At the r2SCAN+D3(BJ) level, Cl<sub>5</sub>K<sub>2</sub>P (space group No. 107) shows a lowest q = 0 optical phonon frequency ν<sub>opt</sub> (minus sign if imaginary) of 44.90 1/cm, a mean high-frequency relative permittivity of 3.026, a long-wavelength refractive index n<sub>∞</sub> averaged over polarisation directions of 1.740 and an extraordinary minus ordinary refractive index of -0.199.
According to MS1, half-Heusler FeSbTa (under biaxial strain of +0.8% in the (111) plane) has an atomic volume of 17.2 Å3/atom.
At the TASK level, LuOPZn (space group No. 166) (remark: doubtful) shows an electron band mass of 0.39 m_e.
According to MACE-MPA-0 (machine-learned potential), Co<sub>2</sub>FeMg<sub>4</sub> (space group No. 139) has a lowest q = 0 optical phonon frequency ν<sub>opt</sub> (minus sign if imaginary) of -102.4 1/cm.